Cu2BeSiS4 (I-42m, #121), free carriers (electrons) by HSE06 + spin-orbit coupling => thermopower at 600 K for a doping level of 1e+18 cm⁻³ -677 μV K⁻¹, thermopower at 600 K for a doping level of 1e+19 cm⁻³ -480 μV K⁻¹, thermopower at 600 K for a doping level of 1e+20 cm⁻³ -291 μV K⁻¹, thermopower at 600 K for a doping level of 1e+21 cm⁻³ -144 μV K⁻¹
antimony arsenide (R3m, #160) by MS2 => E_f -0.01 eV per atom
Rb2NaCrI6 (C2/m) by r²SCAN+U+rVV10 => separation of the two highest valence bands in the VBM spin channel 0.00 eV
Ca3Au3Si (C2/m) by DFT (r2SCAN) => EFG asymmetry parameter η at the Si site 0.10
Bi2Ge2S5 (P-3m1, #164), free carriers (electrons) by HSE06 + spin-orbit coupling => thermopower at 900 K for a doping level of 1e+18 cm⁻³ -39 μV K⁻¹
AuPaBr6 (P-1, #2), 197Au Mössbauer spectrum by r²SCAN+rVV10 => Au quadrupole splitting -3.50 mm/s, zz component of the Au electric-field-gradient tensor in its principal axis system -32.4 ×10²¹ V/m², EFG asymmetry parameter η at the Au site 0.34
Rh2CrSn (P4/mmm, #123) by r²SCAN + spin-orbit coupling => magnetic anisotropy energy density -0.18 MJ/m³, MCA energy -0.069 meV per magnetic atom
KV3O8 (P21/m), electrons by r²SCAN + spin-orbit coupling => maximum power factor per unit relaxation time (PF/τ) at 900 K 12 ×10¹⁰ W/(m K² s)